Computed values

compound, symmetry, functional, mass-specific isochoric heat capacity at 298 K [J/g·K]
SrSb₂O₆, #193, r2SCAN, 0.389